DFT results

rev-vdW-DF2 run on Hf3Pd2Al3 in P-62m finished: calculated VBM–CBM gap = 0.00 eV
LDA run on ZnS in C222 finished: calculated VBM–CBM gap = 1.17 eV [lab value: ZnS (zinc blende, F-43m): band gap 3.68 eV (direct, bulk)]
r2SCAN+SOC run on Nb6Mo5Cu in Immm, (001) surface, 6.7 Å film finished: calculated VBM–CBM gap = 0.00 eV
HSE06 run on HgBi2 in P-3m1 finished: calculated VBM–CBM gap = 0.00 eV
HSE06 run on (100)-oriented Rb2PdH4 surface in P4_2/mnm, film thickness 5.8 Å finished: calculated VBM–CBM gap = 4.10 eV
GW (G₀W₀@r2SCAN) run on (100)-oriented AlB2P2As surface in I-4m2, film thickness 3.4 Å finished: calculated VBM–CBM gap = 2.77 eV
r2SCAN+D3(BJ)-ATM run on ScCu2Si in Cmcm, (001) surface, 12.6 Å film finished: calculated VBM–CBM gap = 0.00 eV
HSE06 run on CaPtPdGa2 in P4/nmm finished: calculated VBM–CBM gap = 0.00 eV